Simulation summary

When an O atom (bonded to 2 In and 2 Zn at 1.98 to 2.29 Å) in a-InZnO (In:Zn = 1:5) (pristine, quenched model 5) is calculated with r2SCAN meta-GGA (remark: such values missed their lab check; a learned potential made the glass), the quadrupole coupling C_Q of ¹⁷O is -2.86 MHz and the field-gradient asymmetry η is 0.24.
We ran HSE06 on r2SCAN geometries on an O atom (bonded to 2 In and 2 Ga; 3.00 Å from the defect) at an O vacancy holding one H (charge -1; as H on metal; the missing O was bonded to 2 In and 1 Ga; nearest metals Ga at 1.9 Å, In at 2.1 Å, In at 2.3 Å, In at 3.2 Å and Ga at 3.3 Å) in a-InGaO (In:Ga = 2:1) (remark: such values missed their lab check; a learned potential made the glass; metals trap two of the electrons, and in HSE06 such forms are almost never as stable as charge +1; the sign means little, as η is near 1) and found that its quadrupole coupling C_Q of ¹⁷O is -4.66 MHz.
We ran LAK on r2SCAN geometries on an O atom (bonded to 1 Ga and 3 Zn; 2.42 Å from the defect) at interstitial H (charge -1; as H on metal; nearest metals Zn at 1.7 Å, Ga at 1.8 Å, Zn at 2.6 Å, Ga at 2.7 Å and Zn at 2.7 Å) in amorphous Ga-Zn oxide (Ga:Zn = 1:1) (remark: such values missed their lab check; a learned potential made the glass; usually not the lowest form at this charge) and found that its quadrupole coupling C_Q of ¹⁷O is -3.50 MHz.
When an O atom (bonded to 2 In and 1 Ga; to 2 In and 2 Ga without the defect; 2.84 Å from the defect) at interstitial H (charge -1; as H on metal; nearest metals Ga at 1.8 Å, In at 1.9 Å, Ga at 2.2 Å, Ga at 3.2 Å and Ga at 3.3 Å) in a-InGaZnO (In:Ga:Zn = 1:4:1) is calculated with r2SCAN meta-GGA (remark: such values missed their lab check; a learned potential made the glass; usually not the lowest form at this charge; includes a lasting rearrangement of the glass), the quadrupole coupling C_Q of ¹⁷O is 4.63 MHz and the field-gradient asymmetry η is 0.47.
When an O atom (bonded to 3 Ga; 3.43 Å from the defect) at an O vacancy with one H 2.9 Å away (charge -1; as H on metal; the missing O was bonded to 3 Ga; the metals nearest to the vacant site are Ga at 1.6 Å, Ga at 1.6 Å, Ga at 2.1 Å, Ga at 3.4 Å and Ga at 3.4 Å) in a-GaZnO (Ga:Zn = 5:1) is calculated with LAK on r2SCAN geometries (remark: such values missed their lab check; a learned potential made the glass; metals trap two of the electrons), the quadrupole coupling C_Q of ¹⁷O is 5.64 MHz.
When an O atom (bonded to 1 In, 1 Ga and 1 Zn at 1.83 to 2.17 Å) in amorphous In-Ga-Zn oxide (In:Ga:Zn = 2:1:1) (defect-free, quenched sample 8) is calculated with r2SCAN meta-GGA (remark: such values missed their lab check; a learned potential made the glass), the quadrupole coupling C_Q of ¹⁷O is 2.25 MHz and the field-gradient asymmetry η is 0.42.
We ran r2SCAN meta-GGA on an O atom (bonded to 1 In and 3 Ga at 1.91 to 2.13 Å) in a-InGaZnO (In:Ga:Zn = 3:2:1) (pristine, quenched model 7) (remark: such values missed their lab check; a learned potential made the glass) and found that its quadrupole coupling C_Q of ¹⁷O is 1.51 MHz and its field-gradient asymmetry η is 0.71.
We ran LAK on r2SCAN geometries on an O atom (neighbours Zn at 2.00 Å (which has 4 O), In at 2.11 Å (5 O), In at 2.19 Å (6 O), In at 2.41 Å (5 O); 3.24 Å from the defect) at an O vacancy (charge 0; the missing O was bonded to 3 In; nearest metals In at 1.7 Å, In at 1.8 Å, In at 2.1 Å, In at 3.5 Å and In at 3.8 Å) in a-InZnO (In:Zn = 5:1) (remark: such values missed their lab check; a learned potential made the glass; it may ionize in a larger cell) and found that its quadrupole coupling C_Q of ¹⁷O is 1.08 MHz and its field-gradient asymmetry η is 0.19.
We ran HSE06 on r2SCAN geometries on an O atom (bonded to 3 Ga; 3.04 Å from the defect) at an O vacancy (charge +2; the missing O was bonded to 3 Ga; nearest metals Ga at 1.9 Å, Ga at 1.9 Å, Ga at 2.0 Å, Ga at 3.5 Å and Ga at 3.6 Å) in a-InGaO (In:Ga = 1:5) (remark: such values missed their lab check; a learned potential made the glass) and found that its quadrupole coupling C_Q of ¹⁷O is 4.53 MHz.
When an O atom (bonded to 2 Ga and 1 Zn; 3.06 Å from the defect) (the higher in coupling of 2 such) at interstitial H (charge +1; as a hydroxyl; nearest metals Zn at 2.4 Å, Zn at 2.5 Å, Ga at 2.6 Å, Zn at 2.7 Å and Ga at 3.4 Å) in a-GaZnO (Ga:Zn = 1:2) is calculated with HSE06 on r2SCAN geometries (remark: such values missed their lab check; a learned potential made the glass; includes a lasting rearrangement of the glass), the quadrupole coupling C_Q of ¹⁷O is 6.52 MHz.
We ran HSE06 on r2SCAN geometries on an O atom (neighbours Zn at 1.88 Å (which has 4 O), Zn at 1.93 Å (4 O), Zn at 2.11 Å (4 O), In at 2.13 Å (3 O); 2.5 Å from the defect) at an O vacancy (charge 0; the missing O was bonded to 2 In and 2 Zn; nearest metals In at 1.9 Å, In at 1.9 Å, Zn at 2.2 Å, Zn at 2.3 Å and Ga at 3.4 Å) in amorphous InGaZnO4 cooled from the melt at 3 K/ps (remark: such values missed their lab check; a learned potential made the glass; the sign means little, as η is near 1) and found that its quadrupole coupling C_Q of ¹⁷O is 3.48 MHz and its field-gradient asymmetry η is 0.98.
When an O atom (bonded to 3 Ga; 3.42 Å from the defect) at an O vacancy with one H 2.5 Å away (charge -1; as H on metal; the missing O was bonded to 3 Ga; the metals nearest to the vacant site are Ga at 1.1 Å, Ga at 1.6 Å, Ga at 2.5 Å, Ga at 3.1 Å and Ga at 3.4 Å) in amorphous Ga2O3 is calculated with HSE06 on r2SCAN geometries (remark: such values missed their lab check; a learned potential made the glass; metals trap two of the electrons), the quadrupole coupling C_Q of ¹⁷O is 6.14 MHz.
We ran LAK on r2SCAN geometries on an O atom (bonded to 1 In and 2 Ga; to 2 In and 1 Ga without the defect; 2.67 Å from the defect) at interstitial H (charge -1; as H on metal; nearest metals Ga at 1.8 Å, In at 2.1 Å, In at 2.4 Å, In at 3.3 Å and Ga at 3.5 Å) in a-InGaO (In:Ga = 1:2) (remark: such values missed their lab check; a learned potential made the glass; usually not the lowest form at this charge; includes a lasting rearrangement of the glass) and found that its quadrupole coupling C_Q of ¹⁷O is 5.52 MHz.
When an O atom (bonded to 4 In at 2.11 to 2.16 Å) in amorphous In2O3 (pristine, quenched model 6) is calculated with r2SCAN meta-GGA (remark: such values missed their lab check; a learned potential made the glass), the quadrupole coupling C_Q of ¹⁷O is 3.42 MHz and the field-gradient asymmetry η is 0.31.
When an O atom (bonded to 2 In and 1 Zn; to 2 In and 2 Zn without the defect; 2.33 Å from the defect) at an O vacancy holding one H (charge -1; as H on metal; the missing O was bonded to 4 In; nearest metals In at 1.7 Å, In at 1.8 Å, In at 2.2 Å, In at 2.4 Å and Zn at 3.2 Å) in a-InGaZnO (In:Ga:Zn = 5:1:3) is calculated with HSE06 on r2SCAN geometries (remark: such values missed their lab check; a learned potential made the glass; it may ionize in a larger cell; metals trap two of the electrons, and in HSE06 such forms are almost never as stable as charge +1), the quadrupole coupling C_Q of ¹⁷O is 4.88 MHz.
We ran LAK on r2SCAN geometries on an O atom (bonded to 1 In and 2 Zn; 3.02 Å from the defect) at interstitial H (charge -1; as H on metal; nearest metals In at 1.8 Å, In at 2.1 Å, In at 2.4 Å, Zn at 3.0 Å and Zn at 3.1 Å) in a-InZnO (In:Zn = 2:1) (remark: such values missed their lab check; a learned potential made the glass; usually not the lowest form at this charge) and found that its quadrupole coupling C_Q of ¹⁷O is 5.07 MHz.
When an O atom (neighbours Ga at 1.92 Å (which has 3 O), Zn at 1.92 Å (4 O), Zn at 2.11 Å (4 O), Zn at 2.16 Å (5 O); 2.72 Å from the defect) at an O vacancy holding one H (charge -1; as H on metal; the missing O was bonded to 1 Ga and 2 Zn; nearest metals Ga at 1.5 Å, Zn at 1.5 Å, Zn at 1.9 Å, Zn at 3.1 Å and Zn at 3.2 Å) in a-GaZnO (Ga:Zn = 1:5) is calculated with r2SCAN meta-GGA (remark: such values missed their lab check; a learned potential made the glass; it may ionize in a larger cell; metals trap two of the electrons, and in HSE06 such forms are almost never as stable as charge +1), the quadrupole coupling C_Q of ¹⁷O is 2.04 MHz and the field-gradient asymmetry η is 0.57.
When an O atom (bonded to 1 Ga and 3 Zn; 2.59 Å from the defect) at an O vacancy holding one H (charge -1; as H on metal; the missing O was bonded to 1 In and 2 Zn; nearest metals Zn at 1.2 Å, In at 1.8 Å, Zn at 2.0 Å, Zn at 3.2 Å and Zn at 3.3 Å) in a-InGaZnO (In:Ga:Zn = 2:1:3) is calculated with LAK on r2SCAN geometries (remark: such values missed their lab check; a learned potential made the glass; it may ionize in a larger cell; metals trap two of the electrons, and in HSE06 such forms are almost never as stable as charge +1), the quadrupole coupling C_Q of ¹⁷O is -2.24 MHz.
When an O atom (bonded to 2 Ga and 1 Zn; 3.67 Å from the defect) at interstitial H (charge -1; as H on metal; nearest metals Ga at 1.5 Å, Ga at 2.6 Å, Ga at 2.8 Å, Ga at 3.1 Å and Zn at 3.1 Å) in amorphous Ga-Zn oxide (Ga:Zn = 2:1) is calculated with HSE06 on r2SCAN geometries (remark: such values missed their lab check; a learned potential made the glass; usually not the lowest form at this charge; includes a lasting rearrangement of the glass), the quadrupole coupling C_Q of ¹⁷O is 5.78 MHz.
We ran HSE06 on r2SCAN geometries on an O atom (bonded to 2 In and 2 Zn; 3.10 Å from the defect) at an O vacancy holding one H (charge +1; as H on metal; the missing O was bonded to 2 In and 2 Zn; nearest metals Zn at 1.9 Å, In at 2.1 Å, In at 2.2 Å, Zn at 2.3 Å and Zn at 3.0 Å) in amorphous In-Zn oxide (In:Zn = 1:1) (remark: such values missed their lab check; a learned potential made the glass) and found that its quadrupole coupling C_Q of ¹⁷O is 1.92 MHz.
We ran HSE06 on r2SCAN geometries on an O atom (bonded to 2 In and 1 Zn; 3.95 Å from the defect) at an O vacancy (charge 0; the missing O was bonded to 4 In; nearest metals In at 1.8 Å, In at 2.0 Å, In at 2.4 Å, In at 2.7 Å and In at 3.9 Å) in a-InGaZnO (In:Ga:Zn = 10:1:1) (remark: such values missed their lab check; a learned potential made the glass) and found that its quadrupole coupling C_Q of ¹⁷O is 3.14 MHz.
We ran HSE06 on r2SCAN geometries on an O atom (bonded to 2 In and 2 Zn; to 1 In and 3 Zn without the defect; 1.57 Å from the defect) at an O vacancy (charge +2; the missing O was bonded to 2 In and 2 Zn; nearest metals Zn at 1.9 Å, In at 1.9 Å, Zn at 2.0 Å, In at 2.5 Å and Zn at 3.0 Å) in a-InZnO (In:Zn = 1:2) (remark: such values missed their lab check; a learned potential made the glass) and found that its quadrupole coupling C_Q of ¹⁷O is -2.66 MHz.
We ran HSE06 on r2SCAN geometries on an O atom (bonded to 1 In, 1 Ga and 1 Zn at 1.81 to 2.06 Å) in amorphous In-Ga-Zn oxide (In:Ga:Zn = 1:2:1) (defect-free, quenched sample 5) (remark: such values missed their lab check; a learned potential made the glass) and found that its quadrupole coupling C_Q of ¹⁷O is 5.51 MHz.
We ran r2SCAN meta-GGA on an O atom (bonded to 2 Ga and 2 Zn; 3.47 Å from the defect) at an O vacancy holding one H (charge +1; as H on metal; the missing O was bonded to 1 Ga and 3 Zn; nearest metals Zn at 1.8 Å, Zn at 1.8 Å, Zn at 2.7 Å, Zn at 2.9 Å and Ga at 2.9 Å) in a-InGaZnO (In:Ga:Zn = 1:3:6) (remark: such values missed their lab check; a learned potential made the glass; includes a lasting rearrangement of the glass) and found that its quadrupole coupling C_Q of ¹⁷O is 1.17 MHz and its field-gradient asymmetry η is 0.88.
When an O atom (bonded to 3 In and 1 Ga; 2.73 Å from the defect) at an O vacancy holding one H (charge -1; as H on metal; the missing O was bonded to 2 In, 1 Ga and 1 Zn; nearest metals Zn at 2.0 Å, In at 2.2 Å, In at 2.3 Å, Ga at 2.5 Å and Ga at 3.3 Å) in a-InGaZnO (In:Ga:Zn = 4:1:1) is calculated with r2SCAN meta-GGA (remark: such values missed their lab check; a learned potential made the glass; it may ionize in a larger cell; metals trap two of the electrons, and in HSE06 such forms are almost never as stable as charge +1), the quadrupole coupling C_Q of ¹⁷O is 2.56 MHz and the field-gradient asymmetry η is 0.50.
We ran r2SCAN meta-GGA on an O atom (bonded to 3 In; to 4 In without the defect; 3.42 Å from the defect) at interstitial H (charge +1; as a hydroxyl; nearest metals In at 2.4 Å, In at 2.6 Å, Ga at 2.8 Å, In at 2.8 Å and In at 3.0 Å) in a-InGaO (In:Ga = 3:1) (remark: such values missed their lab check; a learned potential made the glass; includes a lasting rearrangement of the glass) and found that its quadrupole coupling C_Q of ¹⁷O is 4.57 MHz and its field-gradient asymmetry η is 0.67.
When an O atom (bonded to 1 In and 3 Zn at 1.91 to 2.13 Å) in amorphous In-Zn oxide (In:Zn = 1:3) (defect-free, quenched sample 7) is calculated with HSE06 on r2SCAN geometries (remark: such values missed their lab check; a learned potential made the glass; the sign means little, as η is near 1), the quadrupole coupling C_Q of ¹⁷O is 2.05 MHz.
When an O atom (bonded to 2 Ga and 1 Zn; 3.18 Å from the defect) at an O vacancy (charge 0; the missing O was bonded to 1 Ga and 2 Zn; nearest metals Ga at 1.5 Å, Zn at 1.7 Å, Zn at 2.2 Å, Zn at 3.1 Å and Zn at 3.2 Å) in a-InGaZnO (In:Ga:Zn = 1:1:4) is calculated with LAK on r2SCAN geometries (remark: such values missed their lab check; a learned potential made the glass), the quadrupole coupling C_Q of ¹⁷O is 3.01 MHz.
We ran HSE06 on r2SCAN geometries on an O atom (bonded to 1 In and 3 Zn; 3.29 Å from the defect) at an O vacancy holding one H (charge -1; as H on metal; the missing O was bonded to 2 In and 2 Zn; nearest metals Zn at 1.8 Å, Zn at 1.9 Å, In at 2.1 Å, In at 2.6 Å and Zn at 3.7 Å) in a-InGaZnO (In:Ga:Zn = 3:1:1) (remark: such values missed their lab check; a learned potential made the glass; it may ionize in a larger cell; metals trap two of the electrons, and in HSE06 such forms are almost never as stable as charge +1) and found that its quadrupole coupling C_Q of ¹⁷O is 1.15 MHz.
When an O atom (bonded to 4 Zn at 1.90 to 2.07 Å) in amorphous In-Ga-Zn oxide (In:Ga:Zn = 5:1:6) (defect-free, quenched sample 6) is calculated with HSE06 on r2SCAN geometries (remark: such values missed their lab check; a learned potential made the glass), the quadrupole coupling C_Q of ¹⁷O is -2.18 MHz.
We ran HSE06 on r2SCAN geometries on an O atom (bonded to 3 Ga; 2.80 Å from the defect) at an O vacancy with one H 2.9 Å away (charge -1; as H on metal; the missing O was bonded to 1 In and 2 Ga; the metals nearest to the vacant site are Ga at 1.4 Å, Ga at 1.6 Å, In at 2.2 Å, Ga at 2.8 Å and Ga at 3.5 Å) in a-InGaZnO (In:Ga:Zn = 2:3:1) (remark: such values missed their lab check; a learned potential made the glass; metals trap two of the electrons, and in HSE06 such forms are almost never as stable as charge +1) and found that its quadrupole coupling C_Q of ¹⁷O is 5.62 MHz.
When an O atom (bonded to 2 Ga and 1 Zn; 3.09 Å from the defect) at an O vacancy with one H 3.9 Å away (charge -1; as H on metal; the missing O was bonded to 1 Ga and 3 Zn; the metals nearest to the vacant site are Ga at 1.6 Å, Zn at 1.6 Å, Ga at 2.0 Å, Ga at 3.2 Å and Ga at 3.3 Å) in a-InGaZnO (In:Ga:Zn = 1:3:2) is calculated with HSE06 on r2SCAN geometries (remark: such values missed their lab check; a learned potential made the glass; it may ionize in a larger cell; metals trap two of the electrons, and in HSE06 such forms are almost never as stable as charge +1), the quadrupole coupling C_Q of ¹⁷O is 4.21 MHz.